Calculated properties

hexagonal MoC (molybdenum monocarbide) in P$\bar{6}$m2, #187, point defect Pd$_{\mathrm{i}}$ | RPBE on r2SCAN geometries (remark: not checked against measurements; it pushes an atom of C off its site) | solution energy (against bulk Pd) 9.25 eV
aqueous cleavage of the Si-Si bond of SiF2-Si on an edge of a ten-atom cage cut from silicon and capped with H, as on a (100) face (a cluster model of silicon) by acid hydrolysis with H3O⁺, with 3 extra explicit water molecules and 1 M etchant, via an associative route | r2SCAN-D4/SMD//B3LYP-D4 (remark: this method missed its lab check; the change with temperature is unreliable; rough, as its top isn't a saddle; probably too high, as the hydronium must stay beside the bond) | log10 of the Eyring rate per bond in s⁻¹ (80 °C, 1 mol/L of etchant) -8.7 | log10 of the Eyring rate per bond in s⁻¹ (160 °C, 1 mol/L of etchant) -6.8
homogeneous gas-phase protolytic reaction between WHBr$_{4}$ and H$_{2}$ producing WH$_{2}$Br$_{3}$ and HBr | ωB97M-V//ωB97X-D3(BJ) (ωB97X-V for some structures) | Eckart tunneling factor at the highest transition state (100 °C) 1.3 | Eckart tunneling factor at the highest transition state (200 °C) 1.2 | Eckart tunneling factor at the highest transition state (300 °C) 1.1 | Eckart tunneling factor at the highest transition state (400 °C) 1.1
Nb atom dissolved interstitially in amorphous Ru$_{46}$W$_{28}$N$_{26}$, initial guess: largest voids, structure relaxed, mean across sites | PBEsol on r2SCAN geometries (remark: the same calculation in r2SCAN missed its lab check; a learned potential made the glass; the glass settled further at some sites; single hops understate the barrier to diffusion) | barrier of the easiest single hop 1.19 eV